According to harmonic transition-state theory on rev-vdW-DF2, breakdown of Mo(CO)₂* into Mo(CO)* and CO* on an Mo(110) surface carrying a preadsorbed C layer of 11.6 atoms per nm² (A = 1.12 nm²) (remark: this method missed its lab check on clean surfaces' barriers; the surface itself rearranges; the layer rearranges into a lower form than its reference; the layer has a lower arrangement that the search missed; counts from the reactant's rearranged layer; the search may have missed a lower arrangement of the layer; may include a further rebuilding of the surface) has a log10 of the forward rate constant in s⁻¹ (200 °C) of -0.5, a log10 of the forward rate constant in s⁻¹ (300 °C) of 1.9, a log10 of the forward rate constant in s⁻¹ (400 °C) of 3.5 and a log10 of the backward rate constant in s⁻¹ (300 °C, per site at unit coverages) of 5.0.